First-principles data

According to rVV10, Si2Te3 (P-31m) has an elastic tensor component C33 of 36.85 GPa, an elastic tensor component C44 of 7.14 GPa and an isotropic Poisson ratio (VRH) of 0.323.
According to DFT-PBEsol, RuRh2NiAl4 (P4mm) has an elastic tensor component C33 of 356.4 GPa, an elastic tensor component C44 of 118.0 GPa, an isotropic Poisson ratio (VRH) of 0.267, a polycrystalline longitudinal sound velocity of 6.775 km s⁻¹, a transverse sound velocity v_t of the polycrystalline aggregate of 3.821 km s⁻¹ and a Debye temperature from elastic constants of 540.9 K.
According to DFT-PBEsol, Nb4AlC2As (P-6m2) has an elastic tensor component C33 of 306.4 GPa, an elastic tensor component C44 of 164.1 GPa, an isotropic Poisson ratio (VRH) of 0.241, a polycrystalline longitudinal sound velocity of 7.043 km s⁻¹, a transverse sound velocity v_t of the polycrystalline aggregate of 4.116 km s⁻¹ and a Debye temperature from elastic constants of 561.0 K.
At the DFT-PBEsol level, NaAgIn2Te4 (I-42m) shows an elastic tensor component C33 of 45.57 GPa, an elastic tensor component C44 of 9.21 GPa, an isotropic Poisson ratio (VRH) of 0.381, a polycrystalline longitudinal sound velocity of 2.935 km s⁻¹, a transverse sound velocity v_t of the polycrystalline aggregate of 1.285 km s⁻¹ and a Debye temperature from elastic constants of 132.0 K.
At the DFT-PBEsol level, SrRuIrSi2 (I-4m2) shows an elastic tensor component C33 of 133.2 GPa, an elastic tensor component C44 of 80.40 GPa, an isotropic Poisson ratio (VRH) of 0.207, a polycrystalline longitudinal sound velocity of 5.150 km s⁻¹, a transverse sound velocity v_t of the polycrystalline aggregate of 3.130 km s⁻¹ and a Debye temperature from elastic constants of 396.0 K.
According to DFT-PBEsol, Co2AgAl3 (P4/mmm) has an elastic tensor component C33 of 162.5 GPa, an elastic tensor component C44 of 86.67 GPa, an isotropic Poisson ratio (VRH) of 0.302, a polycrystalline longitudinal sound velocity of 6.055 km s⁻¹, a transverse sound velocity v_t of the polycrystalline aggregate of 3.227 km s⁻¹ and a Debye temperature from elastic constants of 458.7 K.
According to DFT-PBEsol, WMo2Ru3 (P-6m2) has an elastic tensor component C33 of 592.3 GPa, an elastic tensor component C44 of 121.7 GPa, an isotropic Poisson ratio (VRH) of 0.313, a polycrystalline longitudinal sound velocity of 6.110 km s⁻¹, a transverse sound velocity v_t of the polycrystalline aggregate of 3.187 km s⁻¹ and a Debye temperature from elastic constants of 436.6 K.
At the DFT-PBEsol level, SrMgCu2Zn2 (P-3m1) shows an elastic tensor component C33 of 80.45 GPa, an elastic tensor component C44 of 20.48 GPa, an isotropic Poisson ratio (VRH) of 0.289, a polycrystalline longitudinal sound velocity of 4.226 km s⁻¹, a transverse sound velocity v_t of the polycrystalline aggregate of 2.302 km s⁻¹ and a Debye temperature from elastic constants of 286.6 K.
According to DFT-PBEsol, ZrRh6Ge4 (P-6m2) has an elastic tensor component C33 of 288.9 GPa, an elastic tensor component C44 of 94.54 GPa and an isotropic Poisson ratio (VRH) of 0.335.
At the DFT-PBEsol level, ZrTiCu (P4/nmm) shows an elastic tensor component C33 of 212.3 GPa, an elastic tensor component C44 of 47.77 GPa, an isotropic Poisson ratio (VRH) of 0.343, a polycrystalline longitudinal sound velocity of 5.157 km s⁻¹, a transverse sound velocity v_t of the polycrystalline aggregate of 2.521 km s⁻¹ and a Debye temperature from elastic constants of 329.2 K.
At the GAM level, SrYSb (I4/mmm) shows an elastic tensor component C33 of 59.52 GPa, an elastic tensor component C44 of 18.74 GPa and an isotropic Poisson ratio (VRH) of 0.252.
According to DFT-PBEsol, Au2Cu2SnSb (I4mm) has an elastic tensor component C33 of 166.2 GPa, an elastic tensor component C44 of 29.80 GPa, an isotropic Poisson ratio (VRH) of 0.372, a polycrystalline longitudinal sound velocity of 3.583 km s⁻¹, a transverse sound velocity v_t of the polycrystalline aggregate of 1.619 km s⁻¹ and a Debye temperature from elastic constants of 207.3 K.
At the DFT-PBEsol level, Sc2SnN (P63/mmc) shows an elastic tensor component C33 of 230.0 GPa, an elastic tensor component C44 of 75.54 GPa, an isotropic Poisson ratio (VRH) of 0.221, a polycrystalline longitudinal sound velocity of 6.332 km s⁻¹, a transverse sound velocity v_t of the polycrystalline aggregate of 3.789 km s⁻¹ and a Debye temperature from elastic constants of 490.1 K.
At the DFT-PBEsol level, Ru4Rh5 (I4/mmm) shows an elastic tensor component C33 of 515.6 GPa, an elastic tensor component C44 of 244.9 GPa, an isotropic Poisson ratio (VRH) of 0.239, a polycrystalline longitudinal sound velocity of 6.779 km s⁻¹, a transverse sound velocity v_t of the polycrystalline aggregate of 3.968 km s⁻¹ and a Debye temperature from elastic constants of 551.0 K.
According to DFT-PBEsol, Ta3AsP2 (P-6m2) has an elastic tensor component C33 of 423.8 GPa, an elastic tensor component C44 of 208.1 GPa, an isotropic Poisson ratio (VRH) of 0.243, a polycrystalline longitudinal sound velocity of 5.650 km s⁻¹, a transverse sound velocity v_t of the polycrystalline aggregate of 3.291 km s⁻¹ and a Debye temperature from elastic constants of 431.7 K.
At the DFT-PBEsol level, Ba2AgCuO4 (P4/mmm) shows an elastic tensor component C33 of 143.0 GPa, an elastic tensor component C44 of 43.87 GPa, an isotropic Poisson ratio (VRH) of 0.279, a polycrystalline longitudinal sound velocity of 5.070 km s⁻¹, a transverse sound velocity v_t of the polycrystalline aggregate of 2.807 km s⁻¹ and a Debye temperature from elastic constants of 373.3 K.
According to DFT-PBEsol, TiNi2Si2 (I4/mmm) has an elastic tensor component C33 of 310.9 GPa, an elastic tensor component C44 of 76.85 GPa and an isotropic Poisson ratio (VRH) of 0.333.
At the DFT-PBEsol level, BeNaAgSiSe4 (I-4) shows an elastic tensor component C33 of 44.86 GPa, an elastic tensor component C44 of 18.32 GPa, a maximum zone-centre vibrational frequency of the computational cell of 502.8 1/cm, an isotropic Poisson ratio (VRH) of 0.387, a polycrystalline longitudinal sound velocity of 3.799 km s⁻¹ and a transverse sound velocity v_t of the polycrystalline aggregate of 1.629 km s⁻¹.
At the DFT-r2SCAN level, TaNi (P4/nmm) shows an elastic tensor component C33 of 341.9 GPa, an elastic tensor component C44 of 107.5 GPa, an isotropic Poisson ratio (VRH) of 0.329, a polycrystalline longitudinal sound velocity of 4.966 km s⁻¹, a transverse sound velocity v_t of the polycrystalline aggregate of 2.507 km s⁻¹ and a Debye temperature from elastic constants of 345.2 K.
At the DFT-r2SCAN level, Zr6CO2 (P-31m) shows an elastic tensor component C33 of 286.4 GPa, an elastic tensor component C44 of 59.63 GPa, an isotropic Poisson ratio (VRH) of 0.314, a polycrystalline longitudinal sound velocity of 6.228 km s⁻¹, a transverse sound velocity v_t of the polycrystalline aggregate of 3.245 km s⁻¹ and a Debye temperature from elastic constants of 426.8 K.
According to DFT-PBEsol, SrCa2Zn2Ga2 (R-3m) has an elastic tensor component C33 of 33.21 GPa, an elastic tensor component C44 of 27.69 GPa, an isotropic Poisson ratio (VRH) of 0.199, a polycrystalline longitudinal sound velocity of 4.082 km s⁻¹, a transverse sound velocity v_t of the polycrystalline aggregate of 2.502 km s⁻¹ and a Debye temperature from elastic constants of 281.9 K.
At the DFT-PBEsol level, Ca2Pd3Ga (R-3m) shows an elastic tensor component C33 of 177.8 GPa, an elastic tensor component C44 of 24.25 GPa and an isotropic Poisson ratio (VRH) of 0.324.
According to DFT-PBEsol, W2MoGe3Si3 (I4mm) has an elastic tensor component C33 of 440.4 GPa, an elastic tensor component C44 of 181.9 GPa, an isotropic Poisson ratio (VRH) of 0.176, a polycrystalline longitudinal sound velocity of 6.569 km s⁻¹, a transverse sound velocity v_t of the polycrystalline aggregate of 4.119 km s⁻¹ and a Debye temperature from elastic constants of 558.9 K.
According to DFT-PBEsol, Y3Pd2Mg (P4/mmm) has an elastic tensor component C33 of 60.64 GPa, an elastic tensor component C44 of 32.27 GPa, an isotropic Poisson ratio (VRH) of 0.328, a polycrystalline longitudinal sound velocity of 3.992 km s⁻¹, a transverse sound velocity v_t of the polycrystalline aggregate of 2.021 km s⁻¹ and a Debye temperature from elastic constants of 237.9 K.
At the DFT-PBEsol level, RbMgIrCl6 (P312) shows an elastic tensor component C33 of 23.47 GPa, an elastic tensor component C44 of 7.07 GPa, an isotropic Poisson ratio (VRH) of 0.304, a polycrystalline longitudinal sound velocity of 3.047 km s⁻¹, a transverse sound velocity v_t of the polycrystalline aggregate of 1.617 km s⁻¹ and a Debye temperature from elastic constants of 177.7 K.
According to DFT-PBEsol, Y2MnAsO8 (I-4m2) has an elastic tensor component C33 of 320.7 GPa, an elastic tensor component C44 of 55.57 GPa, a largest on-site spin moment of 1.432 μB, an isotropic Poisson ratio (VRH) of 0.328, a polycrystalline longitudinal sound velocity of 6.636 km s⁻¹ and a transverse sound velocity v_t of the polycrystalline aggregate of 3.356 km s⁻¹.
According to DFT-PBEsol, BaMgAg2In2 (P-3m1) has an elastic tensor component C33 of 71.98 GPa, an elastic tensor component C44 of 20.88 GPa and an isotropic Poisson ratio (VRH) of 0.296.
At the DFT-PBEsol level, Rb3K2AgSb2 (R-3m) shows an elastic tensor component C33 of 40.30 GPa, an elastic tensor component C44 of 3.68 GPa, an isotropic Poisson ratio (VRH) of 0.301, a polycrystalline longitudinal sound velocity of 2.624 km s⁻¹, a transverse sound velocity v_t of the polycrystalline aggregate of 1.400 km s⁻¹ and a Debye temperature from elastic constants of 138.3 K.
According to DFT-PBEsol, Y3Ru2Ni (P4/mmm) has an elastic tensor component C33 of 191.7 GPa, an elastic tensor component C44 of 39.27 GPa, an isotropic Poisson ratio (VRH) of 0.311, a polycrystalline longitudinal sound velocity of 4.791 km s⁻¹, a transverse sound velocity v_t of the polycrystalline aggregate of 2.510 km s⁻¹ and a Debye temperature from elastic constants of 314.4 K.
According to HISS, Nb4AlGeC2 (P-6m2) has an elastic tensor component C33 of 321.5 GPa, an elastic tensor component C44 of 179.1 GPa and an isotropic Poisson ratio (VRH) of 0.256.
At the DFT-PBEsol level, Ti4InGeC2 (P-6m2) shows an elastic tensor component C33 of 286.9 GPa, an elastic tensor component C44 of 110.2 GPa, an isotropic Poisson ratio (VRH) of 0.206, a polycrystalline longitudinal sound velocity of 7.048 km s⁻¹, a transverse sound velocity v_t of the polycrystalline aggregate of 4.287 km s⁻¹ and a Debye temperature from elastic constants of 587.2 K.
According to DFT-PBEsol, Y4ScSb5 (I4/m) has an elastic tensor component C33 of 162.6 GPa, an elastic tensor component C44 of 22.59 GPa, an isotropic Poisson ratio (VRH) of 0.266, a polycrystalline longitudinal sound velocity of 4.386 km s⁻¹, a transverse sound velocity v_t of the polycrystalline aggregate of 2.478 km s⁻¹ and a Debye temperature from elastic constants of 270.8 K.